| Crystal | Symmetry | System | Functional | Remark | Result |
|---|---|---|---|---|---|
| Mo$_2$Ti$_3$(0001) | R$\bar{3}$m, rhombohedral | 4.6 Å film | r²SCAN | - | average DOS within approximately ±0.2 eV of the Fermi level 1.472 states/eV per atom |
| Ag2CuSbTe4 | I-42m | (100) surface, 6.2 Å film | r²SCAN | - | average DOS within approximately ±0.2 eV of the Fermi level 0.519 states/eV per atom |
| RhTa$_2$Zr$_2$(101) | I4/mmm, tetragonal | 13.0 Å film | r2SCAN-L | - | average DOS within approximately ±0.2 eV of the Fermi level 0.965 states/eV per atom |
| MoSi$_3$C$_4$ | Cm, monoclinic | - | LDA | - | average DOS within approximately ±0.2 eV of the Fermi level 0.320 states/eV per atom |
| AlCuCoTa | P4mm, tetragonal | - | TASK | - | average DOS within approximately ±0.2 eV of the Fermi level 0.534 states/eV per atom; mean magnitude of the group velocity on the Fermi surface 3.998 10⁵ m/s |
| RhNb | - | (001)-oriented film, about 11 Å thick | PBEsol | - | average DOS within approximately ±0.2 eV of the Fermi level 0.815 states/eV per atom |
| Cu$_2$Pt(11$\bar{2}$0) | P$\bar{3}$m1, trigonal | 6.7 Å film | HSE06 | - | average DOS within approximately ±0.2 eV of the Fermi level 0.280 states/eV per atom |
| In$_2$CaBa$_2$Sb$_4$(010) | C2/m, monoclinic | 7.7 Å film | PBEsol | doubtful | average DOS within approximately ±0.2 eV of the Fermi level 0.347 states/eV per atom |